compound	space group	system	theory	result
CsKPt3Se4	Fmm2	-	SevenNet-l3i5 (machine-learned potential)	bulk modulus B 16 GPa
CuKNa₄O₂Se	P4/mmm	-3% uniaxial strain along [001]	r2SCAN+rVV10	energy difference ΔE with respect to the unstrained lattice 5.985 meV per atom; uniaxial normal stress (compression negative) -3.296 GPa